Simulation summary

rev-vdW-DF2 gives Hg3O [C2/c] a mass density of 10.37 g/cm³ and a ΔE vs. competing phases of 55 meV/atom.
r²SCAN gives Y4SbTe3 [Pm-3m] a mass density of 6.07 g/cm³, a ΔE vs. competing phases of 15 meV/atom, an atomisation energy per atom of 4.75 eV/atom and a Fermi-level density of states of 0.51 per eV per atom.
r²SCAN gives NaHgF3 [P4_2/mmc] a mass density of 4.58 g/cm³ and an atomisation energy per atom of 2.84 eV/atom.
r²SCAN predicts that Sr4YbS5 [I4/m] has a mass density of 4.30 g/cm³, an atomisation energy per atom of 4.84 eV/atom and a Fermi-level density of states of 0.265 per eV per atom.
In experiments on CoSb2 (P21/c), the density is 8.37 g/cm³ (arsenopyrite, 298 K). r²SCAN gives monoclinic CoSb2 [P21/c] a mass density of 8.34 g/cm³, a ΔE vs. competing phases of 36 meV/atom, an atomisation energy per atom of 3.36 eV/atom and a Fermi-level density of states of 0.11 per eV per atom.
r²SCAN gives Re2BeAlSi2 [Amm2] a mass density of 10.15 g/cm³, an atomisation energy per atom of 5.62 eV/atom and a Fermi-level density of states of 0.582 per eV per atom.
r²SCAN predicts that Tb2Ni3Si10 [Cmmm] has a mass density of 5.45 g/cm³ and a Fermi-level density of states of 0.153 per eV per atom.
r2SCAN+U predicts that K3CoO4 [I-43m] has a mass density of 2.93 g/cm³.
r2SCAN+rVV10 gives AgSc(SO4)2 [C2/m] a mass density of 3.64 g/cm³, a ΔE vs. competing phases of 10 meV/atom and an atomisation energy per atom of 4.93 eV/atom.
Measurements on ZrBe5 (P6/mmm) find a density of 3.598 g/cm³ (X-ray density). r²SCAN predicts that ZrBe5 [P6/mmm] has a mass density of 3.63 g/cm³, a ΔE vs. competing phases of -24 meV/atom, an atomisation energy per atom of 4.38 eV/atom and a Fermi-level density of states of 0.27 per eV per atom.
In experiments on Na2SrSnS4 (trigonal, R3c), the density is 3.248 g/cm³ (calculated from X-ray cell). r²SCAN predicts that Na2SrSnS4 [I-42m] has a mass density of 3.10 g/cm³, a ΔE vs. competing phases of 49 meV/atom and an atomisation energy per atom of 3.72 eV/atom.
In experiments on CrO(OH) (bracewellite, Pnma), the density is 4.47 g/cm³ (single crystal). r2SCAN+rVV10 predicts that γ-CrO(OH) [Cmc2_1] has a mass density of 4.05 g/cm³, a ΔE vs. competing phases of 21 meV/atom and an atomisation energy per atom of 4.91 eV/atom.
r²SCAN predicts that Li2AuIn [F-43m] has a mass density of 7.96 g/cm³, a ΔE vs. competing phases of -38 meV/atom, an atomisation energy per atom of 2.77 eV/atom and a Fermi-level density of states of 0.29 per eV per atom.
r²SCAN predicts that Li2CuTaSe4 [P-42m] has a mass density of 4.30 g/cm³ and an atomisation energy per atom of 4.13 eV/atom.
r²SCAN predicts that Li17Sr6Si6 [Fm-3m] has a mass density of 2.17 g/cm³, a ΔE vs. competing phases of 0 meV/atom, an atomisation energy per atom of 2.56 eV/atom and a Fermi-level density of states of 0.20 per eV per atom.
r²SCAN predicts that SrCaCu4As4 [P4mm] has a mass density of 6.25 g/cm³, a ΔE vs. competing phases of 8 meV/atom, an atomisation energy per atom of 3.68 eV/atom and a Fermi-level density of states of 0.32 per eV per atom.
r2SCAN+rVV10 predicts that NH3OF4 [P1] (ISPIN = 1) has a mass density of 1.96 g/cm³ and an atomisation energy per atom of 3.32 eV/atom.
r²SCAN gives Sr4NiAu [P21/m] a mass density of 4.41 g/cm³, a ΔE vs. competing phases of 44 meV/atom, an atomisation energy per atom of 2.81 eV/atom and a Fermi-level density of states of 0.75 per eV per atom.
In the lab, MnSe (Fm-3m) shows a cohesive energy of 680 kJ/mol, or 3.52 eV per atom (heats of formation). In the lab, MnSe (α, NaCl type, Fm-3m) shows a density of 5.456 g/cm³ (X-ray lattice constant). r2SCAN+rVV10 gives β-MnSe a mass density of 4.53 g/cm³, a ΔE vs. competing phases of 24 meV/atom and an atomisation energy per atom of 3.99 eV/atom.
r2SCAN+rVV10 gives KBrF4 [I4/mcm] a mass density of 3.18 g/cm³, a ΔE vs. competing phases of -73 meV/atom and an atomisation energy per atom of 2.77 eV/atom.
r²SCAN gives Ba3Hf2O7 [I4/mmm] a mass density of 7.70 g/cm³, a ΔE vs. competing phases of -1 meV/atom and an atomisation energy per atom of 6.75 eV/atom.
r²SCAN predicts that CsLiSn2 [R-3m] has a mass density of 4.42 g/cm³, a ΔE vs. competing phases of 50 meV/atom, an atomisation energy per atom of 2.53 eV/atom and a Fermi-level density of states of 0.03 per eV per atom.
r²SCAN predicts that NaBi3Te2 [P-3m1] has a mass density of 7.46 g/cm³, a ΔE vs. competing phases of 89 meV/atom and an atomisation energy per atom of 2.42 eV/atom.
r²SCAN predicts that CeRu3C [Pm-3m] has a mass density of 10.53 g/cm³, a ΔE vs. competing phases of -31 meV/atom, an atomisation energy per atom of 6.35 eV/atom and a Fermi-level density of states of 0.38 per eV per atom.
r²SCAN predicts that YThB2N2 [Pmma] has a mass density of 8.07 g/cm³, a ΔE vs. competing phases of 32 meV/atom, an atomisation energy per atom of 6.72 eV/atom and a Fermi-level density of states of 0.17 per eV per atom.
r²SCAN predicts that SnTaN2 [P63/mmc] has a mass density of 9.90 g/cm³ and a Fermi-level density of states of 0.25 per eV per atom.
When BeB2 (hexagonal, P6/mmm) is measured, the density is 2.42 g/cm³ (theoretical density). r²SCAN predicts that BeB2 [Cmcm] has a mass density of 2.21 g/cm³, an atomisation energy per atom of 5.50 eV/atom and a Fermi-level density of states of 0.077 per eV per atom.
r²SCAN predicts that SrCa3Pt [Cmmm] has a mass density of 3.79 g/cm³, a ΔE vs. competing phases of 30 meV/atom, an atomisation energy per atom of 3.23 eV/atom and a Fermi-level density of states of 0.68 per eV per atom.
r²SCAN gives Re3AlSi3B2 [Amm2] a mass density of 10.97 g/cm³, a ΔE vs. competing phases of 376 meV/atom, an atomisation energy per atom of 5.92 eV/atom and a Fermi-level density of states of 0.38 per eV per atom.
r²SCAN predicts that garnet-type Na3Li3Sc2F12 has a mass density of 2.78 g/cm³, a ΔE vs. competing phases of -4 meV/atom and an atomisation energy per atom of 4.90 eV/atom.
r²SCAN gives DyRh2Sn [Fm-3m] a mass density of 11.23 g/cm³, a ΔE vs. competing phases of 11 meV/atom and a Fermi-level density of states of 0.52 per eV per atom.
r2SCAN+rVV10 predicts that Rb2I3Br [Cmcm] has a mass density of 3.81 g/cm³ and an atomisation energy per atom of 2.44 eV/atom.